AsIn$_3$O$_8$RuSi$_2$Sn$_3$ [R3m] | r²SCANh | magnetic moment per atom 0.00 μB/atom
Ag$_3$TaTe$_4$ [P-43m] | r2SCAN | modulus of rigidity 10 GPa | modulus of elasticity in tension 26 GPa